formula	system	functional	remark	²⁵Mg isotropic hyperfine coupling constant [MHz]	²⁵Mg axial hyperfine parameter b (A∥ = a + 2b) [MHz]
MgO	N–vacancy defect pair (N_{O}–V_{Mg}), charge +1, spin 1, about Cs symmetry, nucleus: Mg with 5 O at 1.94 to 2.16 Å and 1 N at 2.17 Å, 2.17 Å from the atom with the most spin	r2SCAN on HSE06 geometries	the isotropic part lacks core polarization	0.86	-0.51